First-principles data

## wurtzite GaN, Fe-on-Ga substitution next to a vacant N site, net spin 5 μB at charge +1 and 4 μB at charge 0
DFT (r2SCAN) results
remark: this method missed its lab check
transition level above valence band (+1/0): 1.18 eV
transition level below conduction band (+1/0): 1.19 eV

## wurtzite AlN (space group P63mc), Ca-on-Al substitution next to a vacant Al site, net spin 1 μB at charge +1 and 0 μB at charge 0
DFT (r2SCAN) results
remark: the same atoms are lower as another defect; this method missed its lab check
transition level above valence band (+1/0): 0.91 eV
transition level below conduction band (+1/0): 4.00 eV

## α-Al2O3, C-on-Al substitution next to a Ga-on-Al substitution, in its lowest form at each charge
hybrid DFT (HSE06) results
remark: not checked against measurements
transition level above valence band (+3/+2): 0.26 eV
pressure coefficient of the transition level's height above the valence band (+3/+2): -15 meV/GPa
pressure coefficient of the transition level's depth below the conduction band (+3/+2): 66 meV/GPa

## added Fe atom in a-Si3N4, mean over cells' lowest sites
HSE06 on r2SCAN geometries results
remark: not checked against measurements; a learned potential made the glass; the guest binds to a flaw of the glass in some cells; charge or spin leaves the guest in some cells; an electronic state is unsure; this method may prefer other sites
transition level above valence band (+1/0): 2.18 eV

## adjacent substitutional niobium (on the tungsten site) and carbon (on the selenium site) in free-standing monolayer 2H-WSe2
r2SCAN+rVV10 + spin-orbit coupling results
remark: such values missed their lab check
transition level above valence band (+1/0): -0.39 eV
transition level below conduction band (+1/0): 1.80 eV
transition level relative to the vacuum level (+1/0): -5.48 eV
transition level above valence band (0/-1): 0.38 eV
transition level below conduction band (0/-1): 1.03 eV
transition level relative to the vacuum level (0/-1): -4.70 eV

## cubic Y2O3, Al-on-Y substitution, on the Y site with 6 O neighbours at a mean 2.28 Å, net spin 0 μB at charge 0 and 1 μB at charge -1
DD-r2SCAN results
transition level above valence band (0/-1): 6.03 eV
transition level below conduction band (0/-1): 0.78 eV

## zinc-blende AlAs, O-on-As substitution next to a Si-on-Al substitution, in its lowest form at each charge
DD-r2SCAN results
remark: not checked against measurements
transition level above valence band (+1/0): 0.82 eV
pressure coefficient of the transition level's height above the valence band (+1/0): -17 meV/GPa
pressure coefficient of the transition level's depth below the conduction band (+1/0): -2 meV/GPa

## C (space group Fd-3m), interstitial Zn
G0W0@r2SCAN + r2SCAN relaxation energies results
remark: a lower state may be missing; not converged with the cell's size; the host's gap may be too narrow; not checked against measurements
transition level above valence band (0/-1): 3.13 eV

## wurtzite BeO (space group P63mc), B-on-Be substitution, net spin 1 μB at charge 0 and 0 μB at charge -1
DD-r2SCAN results
remark: one charge is never the lowest (negative U)
transition level above valence band (0/-1): 8.11 eV
transition level below conduction band (0/-1): 3.60 eV

## BiSbTe3 (space group P2/m), Br-on-Te substitution, an ordered alloy, on the 1e site with 2 Sb + 4 Bi neighbours at a mean 3.23 Å
r2SCAN+rVV10 with HSE06 band edges + a hydrogenic model with r2SCAN's band mass results
remark: an unsure finite-size correction; spin-orbit coupling matters here, and is left out; this method missed its lab check
transition level above valence band (+1/0): 0.60 eV
transition level below conduction band (+1/0): 0.00 eV

## ScAl7N8 (space group Cm), Pt on Al's site, an ordered alloy, on the 2a site with 4 N neighbours at a mean 1.91 Å
hybrid DFT (HSE06) results
remark: spin-orbit coupling matters here, and is left out; less sure for a partly filled d or f shell; the host's gap may be too narrow
transition level above valence band (-1/-2): 3.28 eV
transition level below conduction band (-1/-2): 2.06 eV
transition level above valence band (-2/-3): 3.97 eV
transition level below conduction band (-2/-3): 1.38 eV

## alpha-quartz SiO2 (space group P3221), B-on-Si substitution next to a Cu interstitial, net spin 1 μB at charge +1 and 0 μB at charge 0
DFT (r2SCAN) results
remark: this method missed its lab check
transition level above valence band (+1/0): 1.92 eV
transition level below conduction band (+1/0): 4.69 eV